DFT results

| formula | space group | case | theory | remark | A_iso(¹⁷⁷Hf) [MHz] | ¹⁷⁷Hf dipolar HFC A_dip (A∥ = A_iso + 2A_dip) [MHz] |
|---|---|---|---|---|---|---|
| monoclinic hafnium oxide | P2_1/c | pair made of a zirconium-on-hafnium substitution and a native oxygen interstitial, charge +1, spin 1/2, about C1 symmetry, nucleus: Hf with 7 O at 2.05 to 2.26 Å, 3.22 Å from the atom with the most spin | PBEsol on HSE06 geometries | this charge is never the stable one; the isotropic part lacks core polarization | -5.30 | 0.52 |
| HfSiO4 | I41/amd | Sb on Hf's site, charge -2, spin 1/2, about D2d symmetry, nucleus: Hf with 8 O at 2.03 to 2.39 Å, 3.64 Å from the atom with the most spin, mean of 4 alike | DFT-HSE06 | this charge is never the stable one; the isotropic part lacks core polarization | -4.25 | -0.65 |
| HZO | Pc | pair made of a lanthanum-on-hafnium substitution and a vacancy on the oxygen sublattice, polar orthorhombic phase, Hf and Zr in alternate (001) planes, charge -2, spin 1/2, on the O site with 2 Hf and 1 Zr at a mean 2.11 Å, about C1 symmetry, nucleus: Hf with 6 O at 2.06 to 2.27 Å, 3.36 Å from the atom with the most spin | r2SCAN on HSE06 geometries | hardly checked against measurements for such a metal; the isotropic part lacks core polarization | -32.3 | 2.05 |